First-principles data

NaNd3GeS7 (space group P63) / r2SCAN meta-GGA / electric field gradient (EFG) Vzz at sodium nuclei 0.41 ×10²¹ V/m² / Na quadrupolar asymmetry parameter ηQ 0.00 / abs(CQ) for Na 1.02 MHz / highest nuclear quadrupole resonance frequency of sodium 0.511 MHz / electric field gradient (EFG) Vzz at germanium nuclei -2.51 ×10²¹ V/m² / Ge quadrupolar asymmetry parameter ηQ 0.00
CsRb4H5 (space group Immm) / r2SCAN + spin-orbit coupling / VB spin splitting 0.00 meV / valence-band spin-splitting coefficient α 0.00 eV Å / energy separation of the spin-split conduction bands 0.00 meV / linear spin-splitting coefficient of the conduction band 0.00 eV Å
Co(OH)2 (space group C2/m) / r2SCAN+U+rVV10 shifted to the HSE06 gap / optical absorption edge at 1 μm⁻¹ (direct transitions only) 4.69 eV / calculated absorption onset relative to the band gap 0.58 eV / optical absorption edge at 10 μm⁻¹ (direct transitions only) 5.41 eV / absorption coefficient at 589 nm from direct transitions 0.00 per μm / ideal solar cell efficiency η (thickness L = 0.5 μm, direct absorption) 0.0 %
Mg3Cu4Ga4 (space group Immm) / r2SCAN meta-GGA / imaginary part of the interband dielectric function at 0.5 eV 65 / imaginary part of the interband dielectric function at 0.75 eV 44 / imaginary part of the interband dielectric function at 1 eV 49 / imaginary part of the interband dielectric function at 1.25 eV 52 / imaginary part of the interband dielectric function at 1.5 eV 47 / imaginary part of the interband dielectric function at 2 eV 21
LaMgAu4Zn2 (space group R-3m) / r2SCAN meta-GGA / real permittivity ε′ at 633 nm -12 / imaginary dielectric function ε2(633 nm) 16
Mg3ZnO4 (space group Cmmm) / r2SCAN meta-GGA / heat of formation -2.6 eV/atom
Hf2ZrGa4 (space group I4/mmm) / r2SCAN meta-GGA / mean Bader effective charge QB of Hf 1.10 e / mean Bader effective charge QB of Zr 1.39 e / mean Bader effective charge QB of Ga -0.90 e
SrCa2N2 (space group P-3m1) / r2SCAN meta-GGA / in-plane (ab) electron effective mass 0.40 mₑ / me* along c 0.32 mₑ
Sc4Bi2AsP (space group P2/m) / r2SCAN meta-GGA / C11 130 GPa / C12 45.0 GPa / C13 58.3 GPa / C22 130 GPa / C23 59.1 GPa / C33 126 GPa
V2AuN (space group R-3m) / r2SCAN meta-GGA / real permittivity ε′ at 633 nm 2.3 / imaginary dielectric function ε2(633 nm) 25
BaPt2ZnAl (space group I-4m2) / r2SCAN meta-GGA / maximum ρλ over the transport axes 18.4 ×10⁻¹⁶ Ω m²
WCo7 (space group Fm-3m) / r2SCAN meta-GGA / reflectance dip wavelength 390 nm / reflectance R(λ_dip) 63 %